Calculated properties

BiInS3 (space group P21/m), (100) surface, ending in S over InS / r2SCAN+rVV10 / surface relaxation Δz of the outer S atoms (relative to the slab center, outward positive): -0.04 Å
3R-NbS2 / r2SCAN+rVV10 / theoretical E_gap: 0.20 eV; vs expt.: NbS2 (phase not stated): band gap 0 eV (a metal, no gap)
RhSnS (space group P21/c), (100) surface, ending in S over Rh / DFT-r2SCAN / direction-averaged surface stress (tensile positive): 0.6 N/m
monoclinic CaBiO3 (space group P2_1/c, No. 14), (10-1)-oriented surface, outermost layer O, subsurface O and O / DFT-r2SCAN / surface relaxation Δz of the outer O atoms (relative to the slab center, outward positive): -0.41 Å
cubic TbSb (space group Fm-3m, No. 225), (110)-oriented surface, outermost layer TbSb, subsurface TbSb / r2SCAN+rVV10 / surface relaxation Δz of the outer Tb atoms (relative to the slab center, outward positive): -0.21 Å / surface relaxation Δz of the outer Sb atoms (relative to the slab center, outward positive): 0.17 Å
GaAs, selenium–vacancy complex (Se_As–Va_Ga) / DFT-r2SCAN / transition level ε(0/−) measured from the VBM: 0.11 eV / transition level ε(−/2−) measured from the VBM: 0.34 eV
tetragonal Nb5MoSn2 (space group P-4m2, No. 115), (001)-oriented surface, outermost layer Nb2Sn, subsurface Mo and, on the other side, outermost layer Nb, subsurface Nb2Sn / DFT-r2SCAN / averaged surface energy E_surf: 2.21 J m⁻² / isotropic part of the mean tensile surface stress: 2.1 N/m
Y6SeO12 (space group R-3), La on Y's site / r2SCAN with HSE06 band edges (remark: further charges may be stable) / zero-phonon energy for hole capture at a centre of charge -4: 2.40 eV / relaxation energy E_rel (hole capture, initial charge -4): 0.70 eV / mean phonon energy of the q → q + 1 hole-capture transition with q = -4: 42 meV / lower-bound Huang-Rhys factor for capture of a hole by the defect with charge -4: 16.6 / classical activation energy for non-radiative capture of a hole by the defect with charge -4: 1.02 eV / peak emission energy Eem for hole capture at charge -4 (if radiative): 1.69 eV
K2GeAs2 (space group Ibam), (130) surface, ending in K over As and As / r2SCAN+rVV10 / direction-averaged surface stress (tensile positive): 0.2 N/m
monoclinic BaBi2B4O10 (space group P2_1/c, No. 14), fluorine at the oxygen position (F_O), Wyckoff 4e, x = 0.44, y = 0.12, z = 0.41 / r2SCAN with HSE06 band edges / number of unpaired electrons (q = +1): 0.00 / number of unpaired electrons (q = 0): 1 / number of unpaired electrons (q = -1): 0.00
Ge, Sn_i migration, neutral / DFT-r2SCAN (remark: The lowest form's or the saddle's largest moves, in the smaller cell and then in HSE06, add up to over 0.8 Å, so HSE06's value is less sure) / Em (3D): 1.02 eV
C7H7NO6Sr (space group P-1) / r2SCAN+rVV10 / monolayer EA: 2.47 eV / layer thickness z_max − z_min from atomic coordinates: 8.15 Å / interlayer d-spacing of the bulk: 6.91 Å / shortest interlayer contact distance d_min: 1.68 Å